Calculated properties

alpha-quartz SiO₂, phosphorus-on-silicon substitution next to an oxygen interstitial, spin-polarized, total moment 1 μB at charge state 0 and 0 μB at charge state -1, not the lowest-energy structure but a metastable one at charge state -1 | DD-r²SCAN | acceptor ionization energy (0/-): 5.60 eV | charge-state transition level (0/-) under the CBM: 4.98 eV
ordered In₀.₁₂₅Al₀.₈₇₅N [Cm], boron-on-indium substitution, ordered phase of the alloy | r²SCAN with HSE06 band edges + a polaron self-interaction correction (remark: the host's gap may be too narrow) | charge-state transition level (+/0) referenced to the VBM: 0.87 eV | donor ionization energy (+/0): 3.66 eV
monoclinic As₂Se₃ [P2₁/c], nickel interstitial defect | r²SCAN+rVV10 with HSE06 band edges (remark: a lower state may be missing; less sure for a partly filled d or f shell; a charge may not be stable) | charge-state transition level (2+/+) referenced to the VBM: 0.51 eV | charge-state transition level (2+/+) under the CBM: 1.49 eV | charge-state transition level (+/0) referenced to the VBM: 0.73 eV | donor ionization energy (+/0): 1.27 eV | charge-state transition level (0/2-) referenced to the VBM: 1.79 eV | charge-state transition level (0/2-) under the CBM: 0.21 eV
MgZn7Se8 [F-43m], B on Mg's site, an ordered alloy | DD-RSH-CAM (remark: a charge may not be stable; this method missed its lab check) | charge-state transition level (+/-) referenced to the VBM: 3.17 eV | charge-state transition level (+/-) under the CBM: 0.03 eV
C [Fd-3m], Cl on C's site, net spin 2 μB at charge +1 and 3 μB at charge 0 | HISS (remark: the spin is unsure; this method missed its lab check) | charge-state transition level (+/0) referenced to the VBM: 3.13 eV | donor ionization energy (+/0): 2.89 eV
additional cobalt atom in the amorphous GeS₂ matrix, lowest-energy site per supercell, averaged over supercells | PBEsol on r²SCAN geometries (remark: not checked against measurements; a learned potential made the glass; the guest binds to a flaw of the glass in some cells; charge or spin leaves the guest in some cells; an electronic state is unsure; this method may prefer other sites; inside a band) | charge-state transition level (3+/2+) referenced to the VBM: -0.80 eV
beta-Ga₂O₃ [C2/m], nitrogen-on-oxygen substitution next to a zirconium-on-gallium substitution, global-minimum configuration found for each charge state | DFT (r2SCAN) (remark: the pair may not be bound; not checked against measurements) | charge-state transition level (2+/+) referenced to the VBM: 0.33 eV | ∂(ε(+2/+1) − E_VBM)/∂P: -3 meV/GPa | pressure coefficient of EC − ε(+2/+1): 48 meV/GPa
Si_S in free-standing monolayer 1T-ZrS₂ | r²SCAN+rVV10 + spin-orbit coupling (remark: depends on the cell's size; a carrier spreads over the cell; one charge is never the lowest in HSE06 (negative U); such values missed their lab check) | acceptor ionization energy (0/-): 1.55 eV | charge-state transition level (0/-) under the CBM: -0.06 eV | ε(0/-1) − E_vac: -5.21 eV
monoclinic HfO2 [P21/c], W on Hf's site next to a vacancy of Hf, net spin 1 μB at charge -1 and 0 μB at charge -2 | hybrid DFT (HSE06) (remark: one charge is never the lowest (negative U)) | charge-state transition level (-/2-) referenced to the VBM: 1.49 eV | charge-state transition level (-/2-) under the CBM: 4.23 eV
cubic Y₂O₃, scandium-on-yttrium substitution, Y site, CN = 6 (O), d_avg = 2.28 Å, M = 0 μB (q = 0), 1 μB (q = -1) | HISS (remark: the host itself traps this carrier about as well; this method missed its lab check) | acceptor ionization energy (0/-): 6.13 eV | charge-state transition level (0/-) under the CBM: 0.29 eV
ZnGaInO₄ [P2/m], tungsten-on-indium substitution next to an oxygen interstitial, ordered cation arrangement, at the In site with 6 O nearest neighbours, mean distance 2.19 Å, net magnetization 0 μB in charge state +3 and 1 μB in charge state +2, metastable structure in charge state +2 | hybrid DFT (HSE06) (remark: one charge is never the lowest (negative U)) | charge-state transition level (3+/2+) referenced to the VBM: 2.16 eV | charge-state transition level (3+/2+) under the CBM: 0.86 eV
ordered In₀.₂₅Al₀.₇₅P [P4̄3m], cerium-on-indium substitution, ordered phase of the alloy | G0W0 from r²SCAN + r²SCAN relaxation energies (remark: less sure for a partly filled d or f shell; the host's gap may be too narrow; a doubtful quasiparticle; not converged with the cell's size; not checked against measurements) | charge-state transition level (+/0) referenced to the VBM: 0.73 eV
interstitial Co impurity in hydrogenated silicon carbonitride dielectric (amorphous SiCN:H, [H] = 21 at.%), lowest-energy site per supercell, averaged over supercells | HSE06 on r²SCAN geometries (remark: not checked against measurements; the glass is a bond-switching model; the guest binds to a flaw of the glass in some cells; inside a band) | charge-state transition level (3+/2+) referenced to the VBM: -0.17 eV
c-BN, copper-on-boron substitution, spin-polarized, total moment 2 μB at charge state 0 and 1 μB at charge state -1, not the lowest-energy structure but a metastable one at charge state 0 | HISS (remark: this method missed its lab check) | acceptor ionization energy (0/-): 2.06 eV | charge-state transition level (0/-) under the CBM: 4.60 eV
ordered GeSe₀.₂₅S₀.₇₅ [P1̄], iridium-on-germanium substitution, ordered alloy, Wyckoff position 2i with 2 S and 1 Se neighbors at an average distance of 2.48 Å | hybrid DFT (HSE06) (remark: spin-orbit coupling matters here, and is left out; less sure for a partly filled d or f shell; a charge may not be stable) | charge-state transition level (+/0) referenced to the VBM: 0.72 eV | donor ionization energy (+/0): 0.92 eV | acceptor ionization energy (0/-): 0.79 eV | charge-state transition level (0/-) under the CBM: 0.84 eV | charge-state transition level (-/2-) referenced to the VBM: 1.23 eV | charge-state transition level (-/2-) under the CBM: 0.41 eV
ordered Ga₀.₈₇₅Al₀.₁₂₅As [F4̄3m], copper-on-gallium substitution, ordered alloy, Wyckoff position 4a, coordinated by 4 As at an average distance of 2.46 Å | r²SCAN with HSE06 band edges (remark: spin-orbit coupling matters here, and is left out; less sure for a partly filled d or f shell; this method missed its lab check) | charge-state transition level (-/2-) referenced to the VBM: 0.61 eV | charge-state transition level (-/2-) under the CBM: 0.87 eV